DFT results

r2SCAN gives ZrPtNi2Pd2 in Imm2 (remark: doubtful: the cell and its end members may not have kept one structure) an energy of mixing from ZrPtNi4 and ZrPtPd4 in the F-43m structure of 16.58 meV/atom.